| Formula | Space group | System | Theory | Remark | Isotropic ⁶⁹Ga hyperfine coupling a [MHz] | Axial ⁶⁹Ga hyperfine coupling b (A∥ = a + 2b) [MHz] |
|---|---|---|---|---|---|---|
| beta-Ga2O3 | C2/m | Ca on Ga's site next to Ti on Ga's site, charge +1, spin 1/2, on the Ga site with 6 O at a mean 2.00 Å and the Ga site with 6 O at a mean 2.00 Å, about C1 symmetry, nucleus: Ga with 6 O at 1.94 to 2.08 Å, 4.39 Å from the atom with the most spin | PBEsol on HSE06 geometries | the isotropic part lacks core polarization | -11.7 | 0.73 |
| GaN (gallium(III) nitride) | - | zinc-zinc pair (Zn$_{Ga}$–Zn$_{Ga}$), charge 0, spin 1, about Cs symmetry, nucleus: Ga with 4 N at 1.92 to 1.97 Å, 3.3 Å from the atom with the most spin | PBEsol on HSE06 geometries | probably depends on the cell's size; the isotropic part lacks core polarization | -13.0 | 0.91 |